r2SCAN on r2SCAN+rVV10 geometries gives intact adsorbed iPrOH on Si(100)(2×1) with 0.5 ML OH and 0.5 ML H paired on each dimer, with OH confined to one side of the row (θ = 0.85 nm⁻²) a ΔE_vac relative to the adsorbate-free surface of 0.06 eV.
r2SCAN on r2SCAN+rVV10 geometries predicts that intact adsorbed N2 on bare α-Al₂O₃ (0001) substrate (θ = 0.73 nm⁻²) has a ΔE_vac relative to the adsorbate-free surface of -0.34 eV.
r2SCAN on r2SCAN+rVV10 geometries predicts that the adsorbed product of the step O-Mo(NtBu)2(NMe2)* → O-MoH(NtBu)2* + MeN=CH2 (earlier: Mo(NtBu)2(NMe2)2 binds at O-H and loses NMe2 as HNMe2) on α-cristobalite SiO2(101) with 4.9 single silanols per nm² (coverage 0.61 per nm²) (remark: the product may have lower forms) has a ΔE_vac relative to the adsorbate-free surface of -0.43 eV.
r2SCAN on r2SCAN+rVV10 geometries predicts that reacted H2O2 (split into HO2 (on Zr) and H (on O)) on bare monoclinic-phase ZrO₂ (1̄11) substrate (θ = 0.75 nm⁻²) (remark: other products may be lower) has a ΔE_vac relative to the adsorbate-free surface of -0.20 eV.
r2SCAN on r2SCAN+rVV10 geometries gives intact adsorbed BuNH2 on hydroxylated monoclinic HfO2(-111), with 2.3 terminal OH and 2.3 bridging OH per nm² (coverage 0.76 per nm²) a ΔE_vac relative to the adsorbate-free surface of -0.58 eV.
r2SCAN on r2SCAN+rVV10 geometries gives reacted butanal (turned into C4H10NO (with NH2 from the slab, on Si)) on β-Si₃N₄(0001) (6.0 NH₂/nm², 6.0 NH/nm²) (θ = 0.67 nm⁻²) (remark: other products may be lower) a ΔE_vac relative to the adsorbate-free surface of -0.14 eV.
r2SCAN on r2SCAN+rVV10 geometries predicts that reacted ZrCp(NMe2)3 (split into C9H17N2Zr (on O and Zn) and C2H6N (on Ga)) on clean amorphous InGaZnO₄ surface (θ = 0.86 nm⁻²) (remark: one small patch, and a learned potential made the glass; other products may be lower) has a ΔE_vac relative to the adsorbate-free surface of -1.79 eV.
r2SCAN on r2SCAN+rVV10 geometries predicts that the adsorbed product of the step HfCl4 → HfCl3* + Cl* on clean (101)-oriented anatase-type TiO₂ surface (θ = 0.86 nm⁻²) (remark: the product may have lower forms) has a ΔE_vac relative to the adsorbate-free surface of 0.90 eV.